Crystal, Case, Functional, Remark, Energy relative to the bulk rock salt (Fm-3m) phase and free H2O at 0 K [meV per cation]
unsupported (110) nanosheet of 10 cation layers taken from cubic rock-salt MgO (Fm-3m), "2×2 cell, with 1 H2O taken up on each face per 50 Å² cell", PBEsol on r2SCAN+rVV10 geometries, not checked against measurements, 245.8